Computed values

GGA-PBEsol gives hexagonal B4HfSc [P6/mmm, no. 191] (2 + 2 superlattice) a formation energy of -1.00 eV/atom. OFR2 predicts that rhombohedral In3Te [R-3m, no. 166] (remark: doubtful: it includes the strain energy of another functional's geometry) has a formation energy of -0.15 eV/atom. MS1 predicts that tetragonal InOScSe2 [P4/nmm, no. 129] has a formation energy of -1.70 eV/atom. MACE-MPA-0 (machine-learned potential) predicts that tetragonal Mg2Pd3Zn [P4/mmm, no. 123] (remark: doubtful: it relaxed to a cell whose proportions differ from the given one's by over 8%) has a formation energy of -0.68 eV/atom. optPBE-vdW predicts that Sc5TiIn2N2 [I4/mmm] has a formation energy of -1.12 eV/atom. GGA-PBEsol gives tetragonal CaNbP [P4/nmm, no. 129] a formation energy of -0.86 eV/atom. MACE-MPA-0 (machine-learned potential) predicts that rhombohedral La2PtSe [R-3m, no. 166] has a formation energy of -1.55 eV/atom. r²SCAN predicts that rhombohedral GaI6In2Na [R-3, no. 148] has a formation energy of -0.78 eV/atom. GGA-PBEsol predicts that Ba6TiO8 [Fm-3m] has a formation energy of -2.76 eV/atom. r2SCAN+SOC predicts that Pt4SiGe3 [Pm] has a formation energy of -0.49 eV/atom. In the lab, AlFe (Pm-3m) shows a formation enthalpy of -12.2 kcal/mol, or -0.265 eV/atom (B2). r²SCAN predicts that CsCl-type AlFe has a formation energy of -0.11 eV/atom. BEEF-vdW predicts that Y4O [Pm-3m] has a formation energy of -1.11 eV/atom. r²SCAN gives rhombohedral Al7As3NP3 [R3m, no. 160] a formation energy of -0.63 eV/atom. HSE gives orthorhombic AgNi5Sn2 [Amm2, no. 38] (remark: doubtful: it includes the strain energy of another functional's geometry) a formation energy of -0.05 eV/atom. PET-OMAD-S (machine-learned potential) predicts that monoclinic Hg2MgS5SeZn3 [Cm, no. 8] has a formation energy of -0.67 eV/atom. MS-PBEl predicts that ZrTiPd2Cu2Al2 [P-4m2] has a formation energy of -0.64 eV/atom.